HSE06 hybrid DFT gives La2Pd3CuAl4 in P-4m2, No. 115 a near-Fermi-level density of states (DOS, window half-width ≈ 0.4 eV) of 0.564 states/eV per atom.
r2SCAN meta-GGA predicts that a Te-for-Sb substitution (site 1 of 2) in CsRbCd2Sb2 in P4mm, No. 99 (1 in every 8 substituted) has a near-Fermi-level density of states (DOS, window half-width ≈ 0.4 eV) of 0.090 states/eV per atom.
r2SCAN meta-GGA predicts that a W-for-Cr substitution in CrTi2MoN4 in P3m1, No. 156 (1 in every 4 substituted) has a near-Fermi-level density of states (DOS, window half-width ≈ 0.4 eV) of 0.549 states/eV per atom.
HSE06 hybrid DFT gives an Al-for-Zn substitution (site 1 of 2) in Ca2Zn3 in Immm, No. 71 (dopant: Al, 4.76%) a near-Fermi-level density of states (DOS, window half-width ≈ 0.4 eV) of 0.449 states/eV per atom.
OFR2 gives Nb6Mo5Rh in Immm, No. 71 a near-Fermi-level density of states (DOS, window half-width ≈ 0.4 eV) of 0.599 states/eV per atom.
HISS predicts that a neutral Ir-on-Pt antisite defect (site 2 of 2) in La8IrPt5 in I-4, No. 82 (28-atom simulation cell) has a near-Fermi-level density of states (DOS, window half-width ≈ 0.4 eV) of 0.637 states/eV per atom.
r2SCAN+SOC gives CaRuPtSi2 in I-4m2, No. 119 a near-Fermi-level density of states (DOS, window half-width ≈ 0.4 eV) of 0.321 states/eV per atom.
rVV10 predicts that a neutral vacancy on the Pt sublattice in MgWPt2 in P4/mmm, No. 123 (32-atom simulation cell) has a near-Fermi-level density of states (DOS, window half-width ≈ 0.4 eV) of 0.487 states/eV per atom.
vdW-DF3-opt2 gives SnZnTe2 in Pmmn, No. 59 (remark: doubtful) a near-Fermi-level density of states (DOS, window half-width ≈ 0.4 eV) of 0.138 states/eV per atom.
DFT-LDA gives a Nb-for-Ti substitution in TiGa6 in P63/mmc, No. 194 (1 in every 6 substituted) a near-Fermi-level density of states (DOS, window half-width ≈ 0.4 eV) of 0.422 states/eV per atom.
optB88-vdW gives Sc3Ir2Cu in P4/mmm, No. 123 a near-Fermi-level density of states (DOS, window half-width ≈ 0.4 eV) of 0.525 states/eV per atom.
r2SCAN meta-GGA gives a Pd-for-Pt substitution in Fe6CoPt in I4/mmm, No. 139 (1 in every 4 substituted) a near-Fermi-level density of states (DOS, window half-width ≈ 0.4 eV) of 0.471 states/eV per atom, a spin polarization near EF of -44.58 %, a total spin magnetic moment of the cell of 77.68 μ_B and a highest spin magnetic moment among all atomic sites of 3.047 μ_B.
DFT (PBEsol) predicts that a Ge-for-Si substitution (next to 3 Si, 5 Ta and 2 V) in Ta4V2Si5 in C2/c, No. 15 (1 in every 20 substituted) has a near-Fermi-level density of states (DOS, window half-width ≈ 0.4 eV) of 0.546 states/eV per atom.
WC gives a neutral vacancy on the Co sublattice in HfCoGe in P4/nmm, No. 129 (24-atom simulation cell) a near-Fermi-level density of states (DOS, window half-width ≈ 0.4 eV) of 0.693 states/eV per atom.
DFT-LDA predicts that Hf2TiSe6 in C2/m, No. 12 has a near-Fermi-level density of states (DOS, window half-width ≈ 0.4 eV) of 0.242 states/eV per atom.
DFT (PBEsol) predicts that Ca3Pt4Ga4 in I-42m, No. 121 has a near-Fermi-level density of states (DOS, window half-width ≈ 0.4 eV) of 0.338 states/eV per atom.
r2SCAN meta-GGA gives a neutral Nb vacancy in TaNbW6 in Cmmm (32-atom cell) a near-Fermi-level density of states (DOS, window half-width ≈ 0.4 eV) of 0.497 states/eV per atom.
r2SCAN meta-GGA predicts that a neutral vacancy on the Pd sublattice in HfRhPdSn in F-43m, No. 216 (32-atom simulation cell) has a near-Fermi-level density of states (DOS, window half-width ≈ 0.4 eV) of 0.570 states/eV per atom.
r2SCAN meta-GGA predicts that a Ti-for-Ta substitution in Ta2Ir2Au in P4/mbm, No. 127 (dopant: Ti, 12.5%) has a near-Fermi-level density of states (DOS, window half-width ≈ 0.4 eV) of 0.547 states/eV per atom.
r2SCAN meta-GGA predicts that CaIrFeGe2 in I-4m2, No. 119 has a near-Fermi-level density of states (DOS, window half-width ≈ 0.4 eV) of 0.549 states/eV per atom, a spin polarization near EF of -12.88 % and a highest spin magnetic moment among all atomic sites of 2.803 μ_B.
v2-sregTM gives a neutral Se interstitial in Y8C3Se4O in R-3m (32-atom cell) a near-Fermi-level density of states (DOS, window half-width ≈ 0.4 eV) of 0.171 states/eV per atom.
DFT-LDA predicts that a neutral vacancy on the Sn sublattice in Cu4In3Sn in Pmm2, No. 25 (32-atom simulation cell) has a near-Fermi-level density of states (DOS, window half-width ≈ 0.4 eV) of 0.325 states/eV per atom.
AM05 predicts that a neutral vacancy on the In sublattice in indium(I) selenide in P63/mmc, No. 194 (24-atom simulation cell) has a near-Fermi-level density of states (DOS, window half-width ≈ 0.4 eV) of 0.222 states/eV per atom.
r2SCAN meta-GGA gives a Zr-for-Ti substitution (8-fold site) in Ti5Si3O in P63/mcm, No. 193 (dopant: Zr, 3.33%) a near-Fermi-level density of states (DOS, window half-width ≈ 0.4 eV) of 0.511 states/eV per atom.